With DFT (LDA), we obtain for ordered SrZr0.5Hf0.5O3 [Amm2, #38] (remark: doubtful: it includes the strain energy of another functional's geometry) an E_f of -3.78 eV per atom.
Calculations on Ba2YRuO6 [Fm-3m] with revPBE yield a net magnetic moment μ of 0.30 Bohr magnetons per atom.
With DFT (LDA), we obtain for CuInBr4 [P2/m, #10] (remark: without LO-TO splitting) a highest phonon wavenumber at q = 0 (without LO–TO splitting) of 206 1/cm.
Calculations on a nanosheet of FeVSe2Te2 (lattice parameters set to FeVS2Te2 values) with DFT-PBE (remark: doubtful) yield an electron work function of 4.04 eV.
With DFT-PBE, we obtain for Pb3C2Ge [I-4m2, #119] an atomic volume of 23.7 Å^3/atom.
Calculations on Na3SrYSe4 [P-43m, #215] with DFT (r2SCAN) yield a harmonic average of the effective mass of holes over crystal directions of 1.270 m₀.
With DFT-PBEsol, we obtain for M'-type DyTaO4 (remark: not the ground state) a maximum local spin moment of 4.843 μB.
Calculations on Cs2NaInCl6 [Fm-3m, #225] (-0.8% equibiaxial strain in (001)) with PET-OMAD-S+D3(BJ) (machine-learned potential) yield an E_strained − E_unstrained of 0.654 meV/atom and a mean in-plane stress (negative in compression) of -0.493 GPa.
With DFT-PBE, we obtain for CsCuCl2 [Cmcm] an atomic volume of 28.5 Å^3/atom.
Calculations on PtMoSe4 [P-3m1, #164] with rev-vdW-DF2 yield an atomic volume of 21.1 Å^3/atom.
With DFT-PBEsol, we obtain for GaAl2BAs4 [Pmm2] a harmonic average of the effective mass of holes over crystal directions of 0.190 m₀, a Voigt–Reuss–Hill shear modulus of 47.66 GPa, a polycrystalline Young's modulus (Hill) of 119.7 GPa, a VRH Poisson's ratio of 0.256 and a hardness (Vickers, empirical estimate) of 7.196 GPa.
With vdW-DF2, we obtain for Li4Cl3Br [Cmmm] (remark: without LO-TO splitting) a highest phonon wavenumber at q = 0 (without LO–TO splitting) of 405 1/cm.